DFT results

PBEsol run on rhombohedral CoPdNi3 intermetallic in R3m, No. 160, (11-20)-oriented surface, t_film = 3.8 Å finished: specific surface energy = 2.38 J m⁻²
HSE06 run on monoclinic BaAgSbSe3 in P21/m, No. 11, (0 0 1)-oriented surface, t_film = 9.0 Å finished: theoretical minimum direct energy gap = 2.016 eV
PBEsol+DMFT run on monoclinic titanium chromium nitride (Ti5CrN6) in C2/m, No. 12, (0 1 0)-oriented surface, t_film = 4.4 Å (remark: not the ground state) finished: highest long-lived on-site d-electron moment in the paramagnetic (PM) phase = 1.451 μB, largest instantaneous d-shell magnetic moment = 2.153 μB
GLLB-SC run on Ca3Bi3As2PSeS2 in P1 finished: electron effective mass m* = 0.53 m_0
HSE06 run on tetragonal Zr4Ni4LiAg intermetallic in P4/m, No. 83 finished: theoretical band gap = 0.00 eV
DD-r2SCANH run on rhombohedral Ag3NO3Se in R3c, No. 161 finished: theoretical largest energy gap near the Fermi level = 2.361 eV, theoretical energy gap between occupied and unoccupied states = 2.361 eV
TPSS run on tungsten molybdenum sulfide (WMo2S6), nanosheet finished: electron affinity = 4.33 eV
PBEsol run on Sc2SbTe in R3m, (11-20) surface, 6.0 Å film finished: specific surface energy = 0.95 J m⁻²
r²SCAN run on Zr3Pt5 in P4/mmm, Ta substituting for Zr (14-fold site), 1 in 12 (remark: doubtful) finished: substitutional energy = 1.05 eV
TM run on rhombohedral Sb2STe2 in R-3m, No. 166, nanosheet, 1 ML finished: theoretical minimum direct energy gap = 0.994 eV
optB88-vdW run on orthorhombic pentaniobium trisilicide (Nb5Si3) in Fmmm, No. 69, Ti dopant on a Nb site (11-fold site), substitution level 1/20 (remark: doubtful: it includes the strain energy of another functional's geometry) finished: substitutional energy = -0.35 eV
r²SCAN run on monoclinic Sn2GeSi2 in C2/m, No. 12, P dopant on a Ge site, substitution level 1/6 finished: a-axis length = 7.233 Å, cell parameter along the b axis = 4.174 Å, c lattice constant = 17.42 Å, ⟨d⟩ from the doped site to its 4 NNs = 2.520 Å, per-atom volume change ΔV/V0 = -0.699 %